DFT results

ordered In₀.₅Ga₀.₅S (P6₃mc, No. 186), 2D sheet, layer count 2 by HSE06@PBE (remark: doubtful) -> electron affinity 4.5 eV